{"formula": "NaSbTe2", "sg": "R-3m", "xc": "r²SCAN shifted to the HSE06 gap+SOC", "static refractive index n(0)": 3.99, "clamped-ion dielectric permittivity ε(∞)": 15.9, "n(589 nm)": 5.56, "optical anisotropy Δn in the long-wavelength limit": 0.640, "Δn at 589 nm": 1.538, "lowest photon energy with direct absorption coefficient α_dir ≥ 1 μm⁻¹ [eV]": 1.24}
{"formula": "platinum gold antimonide (PtAuSb)", "sg": "C2/m", "xc": "r²SCAN", "real permittivity ε′ at 633 nm": -14, "Im(ε) at 633 nm": 21}
{"formula": "barium zirconium titanium oxide (Ba4Zr3TiO12)", "sg": "P4/mmm", "xc": "r²SCAN", "effective mass of holes in the a–b plane [mₑ]": 2.8, "mh* (∥ c) [mₑ]": 5.4}
{"formula": "Ni2GeS3", "sg": "Cc", "xc": "r²SCAN", "mean Ni Bader volume [Å³]": 12.5, "mean Ge Bader volume [Å³]": 14.6, "mean S Bader volume [Å³]": 21.0}
{"formula": "ScMgIr2", "sg": "Fm-3m", "xc": "r²SCAN", "remark": "metallic, and in good metals electrons carry most of the heat", "electron thermal conductivity ke at 300 K (WF law) [W/m-K]": 210, "bulk modulus divided by modulus of rigidity": 2.09, "longitudinal speed of sound [km/s]": 4.80, "transverse wave speed cT [km/s]": 2.60, "average sound speed v_avg [km/s]": 2.90, "Debye temperature TD [K]": 345, "minimum phonon thermal conductivity [W/m-K]": 0.89}
{"formula": "Ca3Au4Zn2", "sg": "C2/m", "xc": "r²SCAN", "remark": "metallic, and in good metals electrons carry most of the heat", "bulk modulus divided by modulus of rigidity": 3.15, "longitudinal speed of sound [km/s]": 3.26, "transverse wave speed cT [km/s]": 1.54, "average sound speed v_avg [km/s]": 1.73, "Debye temperature TD [K]": 184, "minimum phonon thermal conductivity [W/m-K]": 0.45}
{"formula": "intermetallic CaLaPd6", "sg": "P-6m2", "xc": "r²SCAN", "mean atomic volume [Å³ per atom]": 18.1}
{"formula": "holmium nickel arsenide (HoNi4As2)", "sg": "P4_2/mnm", "xc": "r²SCAN", "lightness (L*)": 75, "a* (CIELAB colour)": 3, "colour coordinate b*": 5, "CIELAB chroma": 6}